NaIrSe<sub>2</sub> (R-3m, no. 166) / LDA / formation energy from the elements -0.59 eV per atom
Zn<sub>2</sub>GeTe<sub>4</sub> (I-42m, no. 121) / r2SCAN+D3(BJ)-ATM (remark: doubtful: it includes the strain energy of another functional's geometry) / formation energy from the elements -0.31 eV per atom
RbPI6 (C2/m) / HSE06 (remark: doubtful: it includes the strain energy of another functional's geometry) / formation energy from the elements -0.36 eV per atom
SrMg6Al2 (P4/mmm) / OFR2 / formation energy from the elements -0.09 eV per atom
Sc<sub>2</sub>In<sub>2</sub>C (R-3m, no. 166) / MACE-MPA-0 (machine-learned potential) / formation energy from the elements -0.46 eV per atom
Ba2ScO3F (P4/nmm) / PBEsol / formation energy from the elements -3.34 eV per atom
TiMo<sub>2</sub>Pt (Ama2, no. 40) / PET-MAD-S 1.6 (machine-learned potential) / formation energy from the elements -0.38 eV per atom
LaSH (P6<sub>3</sub>/mmc, no. 194) / PBEsol / formation energy from the elements -1.68 eV per atom
Ca<sub>2</sub>La<sub>4</sub>Pd<sub>3</sub>Pt<sub>3</sub> (I4/mmm, no. 139) / LDA (remark: doubtful: it includes the strain energy of another functional's geometry) / formation energy from the elements -0.83 eV per atom
BeCd<sub>2</sub>Zn<sub>5</sub>Te<sub>8</sub> (R3m, no. 160) / PBEsol / formation energy from the elements -0.36 eV per atom
LiRbNa<sub>2</sub>Se<sub>2</sub> (P4mm, no. 99) / PBEsol / formation energy from the elements -0.96 eV per atom
Ti<sub>2</sub>MnB<sub>2</sub> (Cmmm, no. 65) / r2SCAN / formation energy from the elements -0.72 eV per atom
AgF<sub>2</sub>H (P6<sub>3</sub>/mmc, no. 194) / RPA@r2SCAN / formation energy from the elements -1.31 eV per atom
Sr<sub>2</sub>PdZnN (P4/mmm, no. 123) / PET-MAD-S 1.6 (machine-learned potential) / formation energy from the elements -0.54 eV per atom
KNaSn2Br6 (R3) / r2SCAN / formation energy from the elements -1.35 eV per atom
BeHg<sub>3</sub>Te<sub>4</sub> (P-4m2, no. 115) / PBEsol / formation energy from the elements -0.15 eV per atom
MgGa2SeSTe2 (P1) / HSE06 / formation energy from the elements -0.77 eV per atom
Ba2S3 (Cmc21) / r2SCAN / formation energy from the elements -1.89 eV per atom
TlCdInI<sub>5</sub>Br (P1, no. 1) / r2SCAN / formation energy from the elements -0.88 eV per atom
TiIrPtNi (Pmmm) / PBEsol / formation energy from the elements -0.72 eV per atom
Zn<sub>3</sub>PdCu<sub>4</sub> (Im-3m, no. 229) / PET-OMat-S (machine-learned potential) / formation energy from the elements -0.14 eV per atom
NaSr4B3N6 (Im-3m) / PBEsol / formation energy from the elements -1.13 eV per atom
In<sub>5</sub>N<sub>2</sub>As<sub>2</sub>Sb (R3m, no. 160) / r2SCAN / formation energy from the elements 0.04 eV per atom
Au<sub>3</sub>NbS<sub>3</sub>Te (R3m, no. 160) / MS1 / formation energy from the elements -0.35 eV per atom
CaS<sub>2</sub> (C2/c, no. 15) / r2SCAN / formation energy from the elements -1.57 eV per atom
Ba6In2ON (Fm-3m) / SCAN / formation energy from the elements -1.02 eV per atom
Cd<sub>4</sub>STe<sub>3</sub> (I-42m, no. 121) / r2SCAN+D4+SOC / formation energy from the elements -0.60 eV per atom
Ni<sub>3</sub>Ag (Pm-3m, no. 221) / SevenNet-0 (machine-learned potential) / formation energy from the elements 0.23 eV per atom
AgSc<sub>2</sub>Au (Fm-3m, no. 225) / HSE06 / formation energy from the elements -0.59 eV per atom
LaCuSnS<sub>3</sub> (P2<sub>1</sub>/m, no. 11) / r2SCAN (remark: doubtful: it relaxed to a cell whose proportions differ from the given one's by over 8%) / formation energy from the elements -1.25 eV per atom
PdSb<sub>2</sub> (Pnnm, no. 58) / WC / formation energy from the elements -0.31 eV per atom
PbGe<sub>7</sub> (P-4m2, no. 115) / MACE-MPA-0 (machine-learned potential) / formation energy from the elements 0.09 eV per atom